When the (100) tetragonal Y$_{2}$Ge$_{3}$N$_{4}$O$_{3}$ surface in P-42$_{1}$m, no. 113 (3.9 Å thick film) is calculated with hybrid DFT (HSE06), the calculated band gap is 2.92 eV. When the (100) orthorhombic Pt-Cu compound Pt$_{2}$Cu surface in Pnma, no. 62 (7.6 Å thick film) is calculated with r²SCAN+SOC, the calculated band gap is 0.00 eV. We ran LAK on the (100) tetragonal SnGe$_{4}$Si surface in I-4m2, no. 119 (4.1 Å slab, dangling bonds saturated with H) and found that its calculated band gap is 1.89 eV. We ran DFT (LDA) on the (10-10) surface of Cs3Cl2Br in P-3m1 (12.8 Å film) and found that its calculated band gap is 3.24 eV.